Calculated properties

[r²SCAN] BaCuV2O7 (space group Pnma), (101) face, terminated by 2 O over Cu, V, 2 O and 2 O, from the bulk band edges: E_vac − E_VBM = 7.56 eV
[r²SCAN] LaMnCuGe2 (space group I-4m2), (101) face, terminated by La over Cu: work function φ = 2.08 eV